Calculations on n-type carriers in sphalerite (ZnS) with r2SCAN with spin–orbit coupling yield a Seebeck coefficient α for a doping density of 1e+18/cm³ at 900 K of -432 uV/K, a Seebeck coefficient α for a doping density of 1e+19/cm³ at 900 K of -240 uV/K and a Seebeck coefficient α for a doping density of 1e+20/cm³ at 900 K of -89 uV/K.
Calculations on electrons in Ca3Ti2O7 (Cmc21) with r2SCAN with spin–orbit coupling yield a Seebeck coefficient α for a doping density of 1e+18/cm³ at 600 K of -651 uV/K, a Seebeck coefficient α for a doping density of 1e+19/cm³ at 600 K of -453 uV/K, a Seebeck coefficient α for a doping density of 1e+20/cm³ at 600 K of -256 uV/K and a Seebeck coefficient α for a doping density of 1e+21/cm³ at 600 K of -74 uV/K.
Calculations on Cu1 O12 Ru2 Sr6 (#12) with r²SCAN yield a per-axis rms displacement of Sr atoms from equilibrium at 0 K of 0.041 Å, a per-axis rms displacement of Cu atoms from equilibrium at 0 K of 0.038 Å, a per-axis rms displacement of Ru atoms from equilibrium at 0 K of 0.030 Å and a per-axis rms displacement of O atoms from equilibrium at 0 K of 0.062 Å.
With r²SCAN, we obtain for Ba1 O8 Sr1 W2 (#119) an electronic contribution to the dielectric constant of 2.91, a lattice contribution to the static dielectric constant of 4.00, a refractive index n of 1.71, a linear birefringence of 0.090, a reflectance R (hν < E$_g$) of 0.068 and an α$_{el}$ of 20.2 Å³ per formula unit.
Calculations on ordered AlSb$_{0.5}$As$_{0.5}$ (#115) with HSE06 with spin–orbit coupling yield an intrinsic Seebeck coefficient at 600 K of -318 uV/K and an intrinsic Seebeck coefficient at 900 K of -196 uV/K.
With r2SCAN+U, we obtain for Cr1 O5 V1 (#62) an rms displacement of Cr along the a axis at 298 K of 0.084 Å, a square root of the b-axis mean-square displacement of Cr at 298 K of 0.074 Å, a u$_{rms}$,∥c(Cr, 298 K) of 0.081 Å, an rms displacement of V along the a axis at 298 K of 0.075 Å, a square root of the b-axis mean-square displacement of V at 298 K of 0.078 Å and a u$_{rms}$,∥c(V, 298 K) of 0.091 Å.
With HSE06 with spin–orbit coupling, we obtain for holes in Ba2 O8 Si3 (#4) (remark: The holes are so heavy that they may hop rather than move in bands, which the calculation assumes) a Seebeck coefficient α for a doping density of 1e+18/cm³ at 900 K of 797 uV/K, a Seebeck coefficient α for a doping density of 1e+19/cm³ at 900 K of 599 uV/K, a Seebeck coefficient α for a doping density of 1e+20/cm³ at 900 K of 400 uV/K and a Seebeck coefficient α for a doping density of 1e+21/cm³ at 900 K of 201 uV/K.
Calculations on Mg2ZnN2 (I4/mmm) (at 300 K) with r²SCAN yield a κ$_{lat}$ of 18 W m-1 K-1, an isotopically pure lattice thermal conductivity of 19 W m-1 K-1, a phonon thermal conductivity for a grain size of 100 nm of 11 W m-1 K-1, a lattice thermal diffusivity (D$_{lat}$) of 6.6 mm²/s, an isochoric volumetric heat capacity of 2.71 MJ/(m³ K) and a heat-capacity-weighted anharmonic phonon linewidth as a percentage of frequency of 1.5.
Calculations on Ag1 Er1 P2 Se6 (#163) with HSE06 yield an electronic contribution to the dielectric constant of 6.42, a refractive index n of 2.53, a linear birefringence of 0.406, a reflectance R (hν < E$_g$) of 0.188 and an α$_{el}$ of 38.7 Å³ per formula unit.
With r2SCAN with spin–orbit coupling, we obtain for holes in B2 Ba1 O7 Sb2 (#155) a Seebeck coefficient α for a doping density of 1e+18/cm³ at 300 K of 520 uV/K, a Seebeck coefficient α for a doping density of 1e+19/cm³ at 300 K of 324 uV/K, a Seebeck coefficient α for a doping density of 1e+20/cm³ at 300 K of 145 uV/K and a Seebeck coefficient α for a doping density of 1e+21/cm³ at 300 K of 35 uV/K.
Calculations on Ge1 Li2 O4 Zn1 (#7) with r²SCAN yield a largest linear electro-optic coefficient of 1.48 pm/V, a largest product of the cubed refractive index and the Pockels coefficient of 8.20 pm/V and a maximum n³r/ε with ε along the applied field of 1.17 pm/V.
Calculations on Mo1 O6 Sc2 V1 (#146) with r2SCAN+U yield a u$_{rms}$,∥c(Sc, 298 K) of 0.067 Å, a root mean square atomic displacement (Sc, ⊥ c, 298 K) of 0.064 Å, a u$_{rms}$,∥c(V, 298 K) of 0.062 Å, a root mean square atomic displacement (V, ⊥ c, 298 K) of 0.058 Å, a u$_{rms}$,∥c(Mo, 298 K) of 0.058 Å and a root mean square atomic displacement (Mo, ⊥ c, 298 K) of 0.055 Å.
With r²SCAN, we obtain for Al3 Lu1 Ni2 (#191) a phonon energy at which the cumulative resistivity at 77 K reaches 50% of its total of 12 meV.
With r²SCAN, we obtain for Ge1 Mg4 Si1 (#123) a strongest infrared line wavenumber of 248 1/cm, an absolute infrared intensity of the most intense band of 1364 km/mol, a total infrared intensity of 3380 km/mol and a highest polar LO phonon frequency of 333 1/cm.
With r²SCAN, we obtain for O9 P2 Sr2 Te1 (#2) (600 K) an ω at 50% κ$_{ph}$ accumulation of 45 1/cm and an ω at 90% κ$_{ph}$ accumulation of 291 1/cm.
Calculations on Chevrel-phase Mo$_3$S$_4$ with r²SCAN yield a per-axis rms displacement of Mo atoms from equilibrium at 298 K of 0.075 Å and a per-axis rms displacement of S atoms from equilibrium at 298 K of 0.086 Å.
With r2SCAN+rVV10, we obtain for Zn2TeSe (R3m) (at 600 K) a κ$_{lat}$ of 5.2 W m-1 K-1, an isotopically pure lattice thermal conductivity of 5.3 W m-1 K-1, a phonon thermal conductivity for a grain size of 100 nm of 3.3 W m-1 K-1, a lattice thermal diffusivity (D$_{lat}$) of 3.2 mm²/s, an isochoric volumetric heat capacity of 1.62 MJ/(m³ K) and a heat-capacity-weighted anharmonic phonon linewidth as a percentage of frequency of 3.0.
Calculations on F11 Sc2 Zr1 (#72) with r²SCAN (remark: has imaginary modes) yield a maximum imaginary frequency in the phonon spectrum (given as negative) of -31 1/cm and an upper limit of the phonon spectrum of 655 1/cm.
With r²SCAN, we obtain for Al5 C3 N1 (#194) (600 K) an ω at 50% κ$_{ph}$ accumulation of 183 1/cm and an ω at 90% κ$_{ph}$ accumulation of 440 1/cm.
Calculations on holes in Ba1 La1 Mg1 O6 Ta1 (#216) with r2SCAN with spin–orbit coupling yield a Seebeck coefficient α for a doping density of 1e+18/cm³ at 300 K of 760 uV/K, a Seebeck coefficient α for a doping density of 1e+19/cm³ at 300 K of 562 uV/K, a Seebeck coefficient α for a doping density of 1e+20/cm³ at 300 K of 365 uV/K and a Seebeck coefficient α for a doping density of 1e+21/cm³ at 300 K of 176 uV/K.
With r²SCAN, we obtain for Ca3 Ga2 N4 (#12) an upper limit of the phonon spectrum of 705 1/cm, an ω$_{LO}$,max at Γ of 705 1/cm, a ⟨ω$_{ph}$⟩ of 323 1/cm, a Debye temperature θ$_D$ from the average phonon frequency of 620 K, a max. phononic bandgap width of 0 1/cm and a vibrational energy at 0 K of 60.1 meV per atom.
With r²SCAN, we obtain for F12 Th1 Zr2 (#12) (remark: without LO-TO splitting) a highest-frequency Γ mode without LO–TO splitting of 624 1/cm.
Calculations on n-type carriers in Bi2 O6 Sr1 Zr1 (#146) with r2SCAN with spin–orbit coupling yield a Seebeck coefficient α for a doping density of 1e+18/cm³ at 900 K of -725 uV/K, a Seebeck coefficient α for a doping density of 1e+19/cm³ at 900 K of -526 uV/K, a Seebeck coefficient α for a doping density of 1e+20/cm³ at 900 K of -329 uV/K and a Seebeck coefficient α for a doping density of 1e+21/cm³ at 900 K of -139 uV/K.
With r²SCAN, we obtain for As1 P1 Ru1 (#31) an elastic stiffness C44 of 161 GPa, an elastic stiffness C55 of 169 GPa and an elastic stiffness C66 of 88.8 GPa.